Simulation summary

A Co dopant on a Mn site in VMoMn₄ (F-43m) (sublattice concentration 1/16) was studied in DFT-LDA (remark: doubtful: it includes the strain energy of another functional's geometry), where its substitution energy equals 0.01 eV. Within r2SCAN+D3(BJ), a freestanding sheet of ScSiTe₃ (P-31m) (1L) is found to have a computed direct gap E_g,dir of 1.304 eV. A Si dopant on a Ga site (site 2 of 2) in ZnGa₄Al₅ (P-1) (sublattice concentration 1/20) was studied in HSE06 hybrid DFT, where its density of states within about 0.4 eV of the Fermi energy equals 0.321 states/eV per atom. Within vdW-DF2, a Ti dopant on a Zr site in ordered ZrBr₂.₅Cl₀.₅ (Amm2) (sublattice concentration 1/8) (remark: doubtful: it includes the strain energy of another functional's geometry) is found to have a substitution energy of 0.35 eV. a GaAsO₄(110) slab (C222₁) (5.0 Å slab) was studied in r2SCAN meta-GGA, where its valence band maximum below the vacuum level equals 8.76 eV. Within mBEEF, a neutral native Pt interstitial in La₃Pt₂NiZn₃ (P-62m) (27-atom host supercell, chemical potentials taken from the elemental phases) (remark: doubtful: it includes the strain energy of another functional's geometry) is found to have a defect formation energy of -0.62 eV. Within HSE06 hybrid DFT, Mo substituting for W (15-fold site) in W3CoB3 (Cmcm) (1 in 18) is found to have a density of states within about 0.4 eV of the Fermi energy of 0.306 states/eV per atom. YSc₃Rh₄Te₄ (P-43m) was studied in SCAN, where its computed E_g equals 0.41 eV. Within PET-OMat-S (machine-learned potential), a neutral S-site vacancy in In₂STe₂ (Cm) (35-atom host supercell, chemical potentials taken from the elemental phases) is found to have a defect formation energy of 1.10 eV. a UCuBi₂(100) slab (P4/nmm) (4.5 Å slab) was studied in r2SCAN+SOC (remark: not the ground state; doubtful: it includes the strain energy of another functional's geometry), where its E_surf equals 0.44 J m⁻². Within TASK, BaPbCa₂SbBiS (I4mm) is found to have a conduction-band effective mass of 0.40 mₑ. A neutral Hf-site vacancy (next to 4 S and 2 Se) in Hf₃TaS₂Se₆ (P2/m) (36-atom simulation cell) was studied in rVV10 (remark: doubtful: the cell, or its vacuum, may be too small for this result), where its density of states within about 0.4 eV of the Fermi energy equals 0.195 states/eV per atom.